Simulation summary

homogeneous gas reaction in which HfI4 and TiCl4 swap ligands to yield HfClI3 and TiCl3I by PW6B95-D3(BJ)//ωB97X-D3(BJ) (remark: not checked against measurements; a lower saddle may exist) → H(TS) − ΣH(isolated starting reactants) at 298 K for step 2 of 2 on the singlet path -15.4 kJ/mol
individual lead atom on otherwise adsorbate-free NiSi(010) (Pnma indexing, smallest lattice constant b) by transition-state theory on r²SCAN+rVV10 (remark: this method missed its lab check on barriers; the thin slab distorts; the surface is metastable, as it has a lower form) → Γ_hop per path in the easiest direction at 25 °C 320 s⁻¹, Γ_hop per path in the easiest direction at 100 °C 28000 s⁻¹, Γ_hop per path in the easiest direction at 250 °C 4.6e+06 s⁻¹, Γ_hop per path in the easiest direction at 400 °C 7.8e+07 s⁻¹
Al[CH3CH(CH2)CH3]3 adsorbed on Ni2Al3(10-11) terminated by a layer of Al atoms by detailed balance with unit sticking on optB88-vdW//rev-vdW-DF2 (remark: the same calculation in rev-vdW-DF2 missed its lab check on binding energies; some starts fell apart, so it may be short-lived) → log10 k_des (s⁻¹) at 200 °C 2.4, log10 k_des (s⁻¹) at 300 °C 5.3, log10 k_des (s⁻¹) at 400 °C 7.2
interstitial C at the asymmetric 35.4° grain boundary (1 -4 1)/(-11 -4 5) (Σ27) in fcc Ir, site ranked 76 of 148 from the most stable by a learned potential, 1.06 solute atoms per nm² by r²SCAN + Landauer transport (remark: this method missed its lab check on pure metals' clean boundaries; the solute changed the boundary's structure) → segregation-induced change in GB specific resistance 0.054 fΩ m², resistance–area product (RA) 0.676 fΩ m², mean electron reflection probability for incidence from the (1 -4 1) grain 58.3 %, mean electron reflection probability for incidence from the (-11 -4 5) grain 57.5 %, ballistic Landauer conductance per unit area 0.8564 ×10¹⁵ S/m²
single Pd-for-Si substitution in the terminating Co/Si plane of CoSi(100) by r²SCAN+rVV10 on rescaled rev-vdW-DF2 geometries (remark: the same calculation in rev-vdW-DF2 missed its lab check on pure metals; the slab may have a lower magnetic state; the clean slab may be magnetic) → ΔE_sub (Pd from Pd(s), Si to Si(s)) 1.69 eV
amorphous Ga-Zn-O with Ga:Zn = 1:2, Ga atom (with a share of the trapped electrons; neighbours O at 1.89, 1.89 and 2.06 Å; nearest metal Zn at 2.52 Å; 1.95 Å from the defect) at an O vacancy (charge 0; the missing O was bonded to 2 Ga and 1 Zn; nearest metals Zn at 1.5 Å, Ga at 1.9 Å, Ga at 2.4 Å, Zn at 3.2 Å and Zn at 3.4 Å) by r²SCAN (remark: a learned potential made the glass) → excess s-electron population in the atomic sphere over that of the same atom in the absence of the defect 0.11
Co-for-Ni substitution at the CSL interface of NiAl(110) and 3C-SiC(111) (Si-terminated), areal solute density 1/1.16 nm⁻², commensurate 10:14 surface cells, θ = 10.9°, ε(SiC) = 1.4%, -0.6% by r²SCAN (remark: not checked against measurements; an idealized interface, with no sites tried inside the SiC; includes a transfer of charge that parted faces wouldn't have) → E_seg^surf for solute left on SiC after separation (reference: substitutional site in bulk NiAl, negative if bound) 1.24 eV
pristine aluminum (111) substrate, surface Al atom (bonded to 6 Al, and to C of the adsorbate; 0.6 Å above the adsorbate-free surface's top heavy atom) beside the adsorbed product of the step AlMe2(OiPr) → AlMe(OiPr)* + Me*, surface coverage 0.91 nm⁻² by r²SCAN ΔSCF on r²SCAN+rVV10 geometries (remark: its lab check passed, but had no case like this; the product may have lower forms) → Al 2p3/2 BE (vs. EF, one-point calibration to experiment) 72.55 eV, ΔBE(Al 2p3/2) vs. the substrate peak -0.10 eV, Al 2p3/2 XPS shift due to initial-state effects, measured from the substrate's own peak -0.20 eV, final-state component of the Al 2p3/2 CLS (referenced to the substrate line) 0.10 eV
monoclinic HfO2 (P21/c), F on O's site next to Lu on Hf's site, charge +1, spin 1/2, on the O site with 3 Hf at a mean 2.08 Å, about C1 symmetry, nucleus: O with 3 Hf at 2.06 to 2.17 Å, 2.52 Å from the atom with the most spin by r²SCAN on HSE06 geometries → CQ(¹⁷O) -3.10 MHz, spin-up minus spin-down electron count in the atom's Voronoi cell 0.194 electrons
zinc-blende boron monophosphide (F-43m), arsenic in an interstitial position (As(i)), net charge +1 e by HSE06 (remark: from a small supercell, whose images affect the defect strongly) → distance between As and its 2nd closest neighboring P atom 2.42 Å, radial As–P force constant kr (2nd closest neighbouring P atom) 6.9 eV/Å², As–P distance (3rd to 4th nearest P atoms) 2.60 Å, spring constant for stretching between arsenic and the 3rd to 4th closest phosphorus atoms 3.9 eV/Å²
amorphous 3:2:1 indium-gallium-zinc oxide, In atom (bonded to 5 O at 2.07 to 2.30 Å), quenched structure 6, no defects by HSE06 on r²SCAN geometries (remark: such values missed their lab check, which had only other elements; a learned potential made the glass) → ¹¹⁵In NQCC (C_Q) 247 MHz
tetragonal strontium titanium trioxide (I4/mcm), substitutional mercury impurity at the titanium site (Hg(Ti)), charge -1, spin 1/2, about C1 symmetry, nucleus: O with 1 Ti at 1.76 Å, 1 Hg at 2.26 Å and 3 Sr at 2.48 to 2.88 Å, 2.26 Å from the atom with the most spin by HSE06 (remark: this charge is never the stable one; some of the distortion may be the host's own) → isotropic part of the ¹⁷O hyperfine tensor 9.50 MHz, ¹⁷O anisotropic HFCC A_aniso (A∥ = A_iso + 2A_aniso) 0.45 MHz, CQ(¹⁷O) 0.95 MHz, η_EFG 0.72, spin-up minus spin-down electron count in the atom's Voronoi cell -0.007 electrons, s contribution to the site's PAW-sphere spin magnetisation -0.001 electrons
α-AlF3(01-12) with one added AlF3 unit, added Al atom (originally bonded to 5 F) carrying 2 OH (the surface has 2 F fewer), 1.92 nm² cell by r²SCAN+rVV10 → atomic charge of Al from Bader analysis 2.62 e, net Bader charge of all ligands -1.67 e, outward atomic displacement of Al -0.01 Å, bond length from the Al atom to its nearest bonded surface atom 1.87 Å, number of bonds anchoring the aluminum atom to the surface that remain 2
Sn_3 cluster on monolayer MoSe2, most favorable adsorption geometry found, cluster unreacted with the surface by rev-vdW-DF2 (remark: the same calculation in r2SCAN+rVV10 missed its lab check; the program warned about an electronic state) → per-atom atomization energy of the supported cluster, to free atoms and the bare surface 2.28 eV
HfAl3 (I4/mmm), freestanding 2.96-nm-thick (101)-oriented thin film, D0_22, 33-layer slab, both surfaces Al-terminated, cleavage plane 0.90 Å above the next Al plane, T = 300 K, transport along [010] by PBEsol + non-self-consistent spin-orbit coupling on rescaled r²SCAN geometries (remark: not checked against measurements; partly reconstructed from the ideal cut) → ballistic Landauer conductance per unit width at μ − EF = -0.2 eV 18.2 G₀/nm, ballistic Landauer conductance per unit width at μ − EF = -0.1 eV 17.1 G₀/nm, ballistic Landauer conductance per unit width at μ − EF = +0.1 eV 14.7 G₀/nm, ballistic Landauer conductance per unit width at μ − EF = +0.2 eV 13.8 G₀/nm
layered hexagonal (held flat) GaN with In on 16.7% of the cation sites, clamped to the wurtzite phase's (0001) plane at -1% biaxial strain, one quasi-random Ga40In8N48 cell by HSE06 on r²SCAN+rVV10 geometries (remark: not checked against measurements) → ΔEv (Ev minus that of the wurtzite film, anion-referenced) -0.14 eV, ΔEc (conduction-band edge minus that of the wurtzite film, anion-referenced) 0.08 eV
AlN(0001), with OH on three in four of the top Al atoms and H2O on the rest, Si atom (bonded to 4 Cl, and to O of the surface) of intact adsorbed SiCl4, coverage 1.00 per nm² by r²SCAN ΔSCF on r²SCAN+rVV10 geometries (remark: not checked against measurements; the slab has an unscreened polarization field; the surface is metastable, as it has a lower form; partly dissociated, with a bond stretched by over 18%; a bond of the surface opens) → EB(Si 2p3/2) − EB(Si 2p3/2 of Si bonded to 4 Cl in gas-phase SiCl4) -2.20 eV, Si 2p3/2 CLS in the initial-state approximation, relative to Si bonded to 4 Cl in an isolated SiCl4 molecule -1.06 eV, final-state component ΔE_final of the Si 2p3/2 shift from Si bonded to 4 Cl in SiCl4 gas -1.14 eV
amorphous GeSe, reaction Ge-Se + H2O → Ge-OH + H-Se of one molecule with one Ge-Se bond, at one 2.37 Å bond picked as typical, with the attacked Ge bonded to 2 Se and 2 Ge, and the leaving Se to 2 Ge at an angle of 107° to the bond by PBE0-D3(BJ) on r²SCAN+rVV10 geometries (remark: a learned potential made the glass) → theoretical band gap Eg at Γ of the pristine host (no molecule present) 1.92 eV, theoretical cell bandgap at the Γ point with the molecule adjacent, prior to reaction 1.82 eV, theoretical Γ-point electronic gap of the cell in the reaction's final state 1.88 eV
amorphous In-Zn-O with In:Zn = 1:5, O atom (neighbours Zn at 1.99 Å (which has 4 O), Zn at 2.00 Å (4 O), Zn at 2.07 Å (4 O), In at 2.33 Å (6 O), In at 2.34 Å (6 O)), defect-free, melt-quenched sample 5, broadened by 1 eV, energy scale aligned to the experimental peak of ZnO by r²SCAN with half a core hole (remark: not checked against measurements; a learned potential made the glass) → absolute height of the 1st of 2 peaks in the oxygen K-edge absorption spectrum 0.95 Mb, cross section at the 2nd of 2 maxima in the O K-edge NEXAFS 1.38 Mb
hydroxylated (0001) surface of hexagonal La2O3 with 10.0 OH groups per nm², Zr atom (in C4H12N2Zr; bonded to 2 N, and to 3 O of the surface) of the adsorbed product of the step O-H* + O-Zr(NMe2)3* → (O)2Zr(NMe2)2* + HNMe2 (earlier: Zr(NMe2)4 binds at O-H and loses NMe2 as HNMe2), surface coverage 0.83 nm⁻² by PBEsol ΔSCF on r²SCAN+rVV10 geometries (remark: its lab check passed, but had no case like this; one of several forms of this termination; the surface is metastable, as it has a lower form; its calibration, in a metal, may not carry over; the product may have lower forms; a little less sure, as it converged slowly; less sure for a transition metal in a compound) → BE(Zr 3d5/2) relative to E_vac of the surface prior to adsorption (single-line experimental calibration) 183.43 eV
germanium (Fd-3m), ordered alloy with Si substituting for 1 of 32 Ge atoms, neutral Ge31Si supercell, space group I-43m, uniaxial tension along [111], all other stress components relaxed by r²SCAN → true stress at 15% tensile strain 14.4 GPa, true stress at 17.5% tensile strain 14.7 GPa, true stress at 20% tensile strain 14.3 GPa
tantalum disilicide (P6222), freestanding 1.75-nm-thick (0001)-oriented thin film, conduction along [10-10] at 300 K, 8 atomic planes thick by RPBE on rescaled r²SCAN geometries (remark: not checked against measurements) → G_ball/W 10.1 G₀/nm, area-normalized ballistic conductance 0.442 ×10¹⁵ S/m², ballistic conductance per unit area relative to bulk 1.25, conductivity relative to bulk at the same constant relaxation time 0.870
GaN(10-10) (one NH2 per top Ga, one H per top N) after HF adsorption of 4.1 nm⁻², reaction HF(g) → HF(surface, split or whole), 0.99 nm^2 surface supercell by rev-vdW-DF2//r²SCAN+rVV10 (remark: not checked against measurements) → mean ΔE_rxn from zero up to this coverage -1.26 eV, average reaction energy from 2.0 per nm² to this coverage -1.17 eV
a single Cr adatom at a B step (with a triangular microfacet) of Cu(111) by transition-state theory on PBEsol with r²SCAN+rVV10's prefactor (remark: the same calculation in r2SCAN+rVV10 missed its lab check on barriers; the prefactor is assumed, and may be tenfold off) → step-down rate per path via exchange with a step-edge atom at 25 °C 2.1e+08 s⁻¹, step-down rate per path via exchange with a step-edge atom at 100 °C 1.2e+09 s⁻¹, step-down rate per path via exchange with a step-edge atom at 250 °C 9.6e+09 s⁻¹, step-down rate per path via exchange with a step-edge atom at 400 °C 3e+10 s⁻¹